First-principles data

Task: estimate the r²SCAN+rVV10 result for monoclinic RbV₂PS₁₀ (No. 7).
Answer: field gradient Vzz (Rb) 3.84 ×10²¹ V/m², field gradient's asymmetry (Rb) 0.44, quadrupole coupling size (Rb) 12.4 MHz, highest NQR line (Rb) 6.39 MHz, field gradient Vzz (P) 2.55 ×10²¹ V/m² and field gradient's asymmetry (P) 0.98

Task: estimate the HSE06 result for tetragonal Cs₂PBr₅ (No. 107).
Answer: theoretical band gap 3.09 eV

Q: What does r2SCAN give for orthorhombic HfGa₂ (No. 74)?
A: The plasma frequency is 3.09 eV, the rms Fermi velocity is 5.82 ×10⁵ m/s, the resistivity times mean free path is 32.9 ×10⁻¹⁶ Ω m², the lowest plasma frequency is 2.89 eV, the highest plasma frequency is 3.22 eV and the resistivity times mean free path along best axis is 28.9 ×10⁻¹⁶ Ω m².

Q: What does r2SCAN give for hexagonal Hf₃IrAu₂Al₃ (No. 189)?
A: The states at Fermi level with spin-orbit coupling is 0.44 per eV per atom.

Q: What does r2SCAN give for orthorhombic KPb₂F₅ (No. 63)?
A: The hole mass (along a) is 1.0 m_e, the hole mass (along c) is 1.3 m_e and the hole mass (along b) is 18 m_e.

Task: estimate the r2SCAN result for Sc3PdAl2 (P4/mmm).
Answer: mean Bader basin volume (Sc) 12.0 Å³, mean Bader basin volume (Pd) 26.0 Å³ and mean Bader basin volume (Al) 25.4 Å³

Task: estimate the r2SCAN result for orthorhombic ScRhIn₂ (No. 63).
Answer: mean Bader basin volume (Sc) 12.4 Å³, mean Bader basin volume (Rh) 23.0 Å³ and mean Bader basin volume (In) 22.7 Å³

Task: estimate the r2SCAN result for tetragonal La₆InBi (No. 123).
Answer: plasma frequency 3.35 eV, rms Fermi velocity 3.44 ×10⁵ m/s, resistivity times mean free path 16.2 ×10⁻¹⁶ Ω m², lowest plasma frequency 3.16 eV, highest plasma frequency 3.45 eV and resistivity times mean free path along best axis 15.5 ×10⁻¹⁶ Ω m²

Q: What does r2SCAN give for MgPtIn4 (I4/mcm)?
A: The resistivity times mean free path along worst axis is 21.7 ×10⁻¹⁶ Ω m².

Task: estimate the r2SCAN result for tetragonal CaRu₂GaP (No. 107).
Answer: absorption of a small sphere in water (400 to 700 nm) 16 μm²/μm³ and absorption of a small sphere in water (700 to 1350 nm) 5.8 μm²/μm³

Task: estimate the r2SCAN result for monoclinic Ca₃F₇ (No. 12).
Answer: electrons per atom (filled shells, F 2p) 5.7 and band centre from the valence band top (filled shells, F 2p) -1.23 eV

Task: estimate the r2SCAN result for tetragonal SrCuAgAs₂ (No. 129).
Answer: permittivity at 633 nm (ε1) 7.1 and permittivity at 633 nm (ε2) 2.9

Task: estimate the r2SCAN result for tetragonal CaZn₂Ga₂ (No. 139).
Answer: bulk modulus 64 GPa

Task: estimate the r2SCAN result for Co3NiGa4 (P4/mmm).
Answer: bulk modulus 180 GPa

Task: estimate the r²SCAN+rVV10 shifted to the HSE06 gap result for C14H14O3P2S (P-1).
Answer: refractive index at long wavelengths 1.77, electronic permittivity 3.14, refractive index at 589 nm 1.81, birefringence at long wavelengths 0.183, birefringence at 589 nm 0.204 and Abbe number 27

Task: estimate the r²SCAN+rVV10 result for tetragonal Ba₂CuSe₂I₂ (No. 139).
Answer: volume 31.8 Å³ per atom

Task: estimate the r2SCAN result for orthorhombic BaPd₂GaAl₂ (No. 63).
Answer: permittivity at 633 nm (ε1) -2.0 and permittivity at 633 nm (ε2) 19

Q: What does r2SCAN give for LiRh (P-6m2) (remark: metallic, and in good metals electrons carry most of the heat)?
A: The electronic thermal conductivity by Wiedemann Franz at 300 K is 78 W/(m K), the bulk over shear modulus is 2.33, the longitudinal sound speed is 5.17 km/s, the transverse sound speed is 2.70 km/s, the mean sound speed is 3.02 km/s, the Debye temperature is 381 K and the minimum lattice thermal conductivity is 1.1 W/(m K).

Task: estimate the r2SCAN result for Fe5NiSi2 (P-4m2).
Answer: resistivity times mean free path along worst axis 9.64 ×10⁻¹⁶ Ω m² and spin polarisation of current 77 %

Task: estimate the r2SCAN result for cubic La₄RuIn (No. 216).
Answer: mean Bader basin volume (La) 28.6 Å³, mean Bader basin volume (Ru) 30.1 Å³ and mean Bader basin volume (In) 34.8 Å³

Task: estimate the r2SCAN result for VPt7 (I4/mmm).
Answer: elastic constant (C11) 346 GPa, elastic constant (C12) 230 GPa, elastic constant (C13) 209 GPa, elastic constant (C33) 347 GPa, elastic constant (C44) 97.4 GPa and elastic constant (C66) 121 GPa

Task: estimate the HSE06 result for triclinic CsHSeO₃ (No. 2).
Answer: theoretical least direct gap 5.89 eV and theoretical band gap with spin-orbit coupling 5.73 eV

Task: estimate the r2SCAN result for HfPd2 (I4/mmm).
Answer: mean Bader charge (Hf) 1.78 e and mean Bader charge (Pd) -0.89 e

Q: What does r2SCAN give for monoclinic Ta₂Nb₂In (No. 12)?
A: The formation energy is -0.01 eV per atom.